DFT results

1. monoclinic Mg3Zn2HgO6 [C2], N_{O} (site 2 of 3), 1-in-18 replacement: GGA-PBEsol M_tot per cell 1 Bohr magnetons, largest local magnetic moment (spin contribution) 0.425 Bohr magnetons
2. orthorhombic In2AlN3 [Cmc21], V_{In}^0 (site 2 of 2), cell size N_atoms = 24: PBE0 M_tot per cell 3 Bohr magnetons, largest local magnetic moment (spin contribution) 0.558 Bohr magnetons
3. trigonal PbSiC2 [P3m1], V_{Si}^0 (site 1 of 2), cell size N_atoms = 32: GGA-PBE (remark: doubtful: the moment doesn't fit the electron count, so bands are partly filled on this k-mesh) M_tot per cell 0.968 Bohr magnetons, largest local magnetic moment (spin contribution) 0.221 Bohr magnetons
4. willemite-II Si3N4 [I-43d], Ga substituting for Si, 1 in 12: PBE+D3(BJ) (remark: doubtful) M_tot per cell 0.010 Bohr magnetons, largest local magnetic moment (spin contribution) 0.001 Bohr magnetons
5. alpha-cristobalite SiO2 [P41212], Ga substituting for Si, 1 in 8: DFT-LDA M_tot per cell 0.983 Bohr magnetons, largest local magnetic moment (spin contribution) 0.114 Bohr magnetons
6. monoclinic Ge3Si3N8 [C2], B_{Si} (site 2 of 2), 1-in-6 replacement: r²SCAN+D3(BJ) M_tot per cell 1 Bohr magnetons, largest local magnetic moment (spin contribution) 0.119 Bohr magnetons
7. rhombohedral MnZrO3 [R-3], Mn_{i}^0, cell size N_atoms = 40: DFT-LDA M_tot per cell 3.032 Bohr magnetons, largest local magnetic moment (spin contribution) 4.654 Bohr magnetons
8. tetragonal Bi2O2Se [I4/mmm], Se_{Bi}^0, cell size N_atoms = 25: GGA-PBE (remark: doubtful) M_tot per cell 0.407 Bohr magnetons, largest local magnetic moment (spin contribution) 0.100 Bohr magnetons
9. triclinic MgZn5O6 [P1], Cu_{Zn} (site 5 of 5), 1-in-10 replacement: revPBE M_tot per cell 1 Bohr magnetons, largest local magnetic moment (spin contribution) 0.573 Bohr magnetons
10. Bi2Te2S, Te_{Bi}^0 in a sheet, cell size N_atoms = 35: r²SCAN (remark: doubtful) M_tot per cell 0.500 Bohr magnetons, largest local magnetic moment (spin contribution) 0.107 Bohr magnetons
11. trigonal AlGaB2P4 [P3m1], B_{P}^0 (site 2 of 4), cell size N_atoms = 32: GGA-PBE M_tot per cell 0.000 Bohr magnetons, largest local magnetic moment (spin contribution) 0.000 Bohr magnetons
12. hexagonal KSnP [P63mc], V_{Sn}^0, cell size N_atoms = 24: rSCAN (remark: doubtful: the moment doesn't fit the electron count, so bands are partly filled on this k-mesh) M_tot per cell 1.051 Bohr magnetons, largest local magnetic moment (spin contribution) 0.126 Bohr magnetons
13. monoclinic SnGeSiN4 [Pm], C_{N} (site 8 of 8), 6.25% C-doped: GGA-PBEsol M_tot per cell 1 Bohr magnetons, largest local magnetic moment (spin contribution) 0.407 Bohr magnetons
14. HfZrTi2S8 [P2/m], Sb substituting for Ti (site 1 of 2), 1 in 4: GGA-PBE (remark: doubtful) M_tot per cell 0.094 Bohr magnetons, largest local magnetic moment (spin contribution) 0.024 Bohr magnetons
15. Al4P3Sb [R3m], S substituting for P (site 1 of 3), 1 in 12: HSE (remark: doubtful) M_tot per cell 1 Bohr magnetons
16. trigonal MgZn2O3 [P3m1], N_{O} (next to 3 Mg and 1 Zn), 8.33% N-doped: GGA-PBEsol M_tot per cell 1.001 Bohr magnetons, largest local magnetic moment (spin contribution) 0.237 Bohr magnetons
17. trigonal W2Mo2S7Te [P3m1], V_{Mo}^0 (next to 3 S and 3 Te), cell size N_atoms = 36: r²SCAN+D3(BJ) (remark: doubtful) M_tot per cell 0.320 Bohr magnetons, largest local magnetic moment (spin contribution) 0.100 Bohr magnetons
18. hexagonal SbVS4 [P-6m2], Ge_{Sb}, 1-in-4 replacement: DFT-LDA (remark: doubtful) M_tot per cell 1.313 Bohr magnetons
19. AgP2BiSe6, P_{Se}^0 (3-fold site) in a sheet, cell size N_atoms = 30: GGA-PBE (remark: doubtful) M_tot per cell 0.500 Bohr magnetons, largest local magnetic moment (spin contribution) 0.074 Bohr magnetons
20. orthorhombic Li2GeO3 [Cmc21], F_{O} (4-fold site), 1-in-18 replacement: GGA-PBE M_tot per cell 1 Bohr magnetons, largest local magnetic moment (spin contribution) 0.135 Bohr magnetons
21. trigonal InAl5P6 [P3m1], V_{P}^0 (site 5 of 6), cell size N_atoms = 48: HSE (remark: doubtful) M_tot per cell 0.500 Bohr magnetons, largest local magnetic moment (spin contribution) 0.040 Bohr magnetons
22. trigonal ScInAlN3 [P3m1], Ti_{In}, -1.5% (0001) epitaxial strain, dopant fraction 1/4: GGA-PBEsol (remark: doubtful) M_tot per cell 0.120 Bohr magnetons, largest local magnetic moment (spin contribution) 0.077 Bohr magnetons
23. rhombohedral Al2CTe [R3m], V_{C}^0, cell size N_atoms = 28: PBEsol0 (remark: doubtful) M_tot per cell 0.500 Bohr magnetons, largest local magnetic moment (spin contribution) 0.025 Bohr magnetons
24. cubic GaAl3N4 [P-43m], V_{Ga}^0, cell size N_atoms = 32: GGA-PBE M_tot per cell 3 Bohr magnetons, largest local magnetic moment (spin contribution) 0.627 Bohr magnetons